Within r2SCAN+rVV10 with HSE06 band edges, P63/m Si3N4(0001) on R-3m NaLuS2(0001) is found to have an Ev(Si₃N₄) - Ev(NaLuS₂) of 0.732 eV and an Ec(Si₃N₄) - Ec(NaLuS₂) of 3.27 eV. TiW (space group Cmmm, orthorhombic) was studied in DFT (r2SCAN), where its bulk elastic modulus equals 199 GPa. Ba₃Mo₂O₉ (space group R3̄c, rhombohedral) was studied in DFT (r2SCAN), where its crystal density equals 6.01 g/cc, its ΔE vs. competing phases equals 7 meV per atom and its cohesive energy (E_coh) equals 5.84 eV/atom. CdTe(100) [F4̄3m] covered by YCuS₂(100) [Pnma] was studied in r2SCAN+rVV10 with HSE06 band edges, where its Ev(YCuS₂) - Ev(CdTe) equals -0.634 eV and its Ec(YCuS₂) - Ec(CdTe) equals 0.726 eV. Within r2SCAN+rVV10, the GaSe(0001) [P6₃/mmc]/TiO₂(110) [P4₂/mnm] interface is found to have a work per unit area to separate the interface into two free surfaces of 0.265 J/m2, a shortest distance across the interface of 3.06 Å and an interfacial dipole shift of -0.0250 eV. Ga₂Si₂O₇ (space group C2/m, monoclinic) was studied in DFT (r2SCAN), where its magnetic moment equals 0.00 Bohr magnetons per atom. Pt(111) on HfO2(111) (baddeleyite structure) was studied in r2SCAN+rVV10, where its interface spacing equals 1.84 Å. Within r2SCAN+rVV10 with HSE06 band edges, the Sn(100)–orthorhombic perovskite-type LaInO₃(100) interface is found to have a φBn of 1.35 eV. the In(101) [I4/mmm]/AlTi₄N₃(0001) [P6₃/mmc] interface, coincidence cell 2 was studied in r2SCAN+rVV10, where its work per unit area to separate the interface into two free surfaces equals 2.89 J/m2, its shortest distance across the interface equals 2.75 Å and its CPD equals -0.956 eV. Within r2SCAN+rVV10, the BaHBr(001) [P4/nmm]/BP(100) [F4̄3m] interface is found to have a work per unit area to separate the interface into two free surfaces of 0.325 J/m2, a shortest distance across the interface of 3.48 Å and an interfacial dipole shift of 0.251 eV. an Au(110) [Fm3̄m] contact to Ba₃MgNb₂O₉(112̄0) [P3̄m1], coincidence cell 3 was studied in r2SCAN+rVV10 with HSE06 band edges (remark: this method failed a lab check: a barrier's change between two metals on one substrate), where its φBn equals 1.47 eV and its φBp equals 2.78 eV. Pm-3m ErMg(100) on P4/nmm Ba2OTe(001) was studied in r2SCAN+rVV10 (remark: this method failed a lab check: work of separation), where its work per unit area to separate the interface into two free surfaces equals 0.624 J/m2.